First-principles data

Crystal, Symmetry, Case, Method, Remark, Result
stannite Cu2HgSnSe4, I-42m, "Re substituting for Sn, 1 in 4", r2SCAN0, "doubtful: the moment doesn't fit the electron count, so bands are partly filled on this k-mesh", calculated gap between filled and empty levels 0.000 eV; net spin moment of the cell 1.25 μB; largest spin moment on one atom 0.824 μB
Ru2Cl5I, Amm2, "neutral Cl vacancy (site 2 of 3), 32-atom cell", r2SCAN+D3(BJ), -, mean outward shift of the defect site's first shell of neighbours 0.080 Å; largest shift of a host atom 0.135 Å
TaFeGe, P6_3mc, "(11-20) face, 6.1 Å film", HSE06, doubtful: it includes the strain energy of another functional's geometry, surface energy 1.73 J/m2
In3Ga2AlP4Sb2, Cm, -, PBEsol, -, energy of mixing from In5AlP4Sb2 and Ga5AlP4Sb2 in the Cm structure 21.91 meV/atom
Ir3PtB8, Fmm2, -, PET-OMAD-S (machine-learned potential), -, formation energy -0.07 eV/atom
MgAuCu2, I4/mmm, -, HSE06, doubtful: it includes the strain energy of another functional's geometry, formation energy -0.24 eV/atom
Mn4NiPd5Cu2, I4/mmm, -, PBEsol+DMFT, -, largest lasting moment of a d shell in the paramagnet 3.962 μB; largest instantaneous moment of a d shell 4.047 μB
MgRhNiIn, F-43m, "(110) face, 8.8 Å film", BLYP, doubtful: it includes the strain energy of another functional's geometry, surface energy 0.69 J/m2
ordered SrPt2Ga0.5Al1.5, C222, "K at the Sr position, 1 in 6", HSE06, doubtful: it includes the strain energy of another functional's geometry, substitution energy 1.86 eV
Y6As3TeS2, C2/m, "neutral Te-on-As antisite (site 1 of 2), 36-atom cell", r²SCAN, -, mean outward shift of the defect site's first shell of neighbours 0.149 Å; largest shift of a host atom 0.166 Å
Cs3AuGe4, Pmmn, "(100) face, 10.7 Å film", r2SCAN+D3(BJ)-ATM, -, surface energy 0.38 J/m2
Ba2UMnS4O2, I4/mmm, -, r²SCAN, -, largest spin moment on one atom 4.371 μB